Computed values

orthorhombic ScLuTe2BrCl (No. 25), +3% biaxial strain in the (001) plane by r2SCAN+D3(BJ) → calculated lowest direct band-gap energy E_dir 1.423 eV